Simulation summary

HLE17 run on Al₂GaP₃ in Imm2, uniaxial strain ε = -2% along [100] finished: calculated band gap = 2.59 eV
SCAN0 run on Mg₂GeSiP₄ in I4̄ finished: calculated band gap = 2.89 eV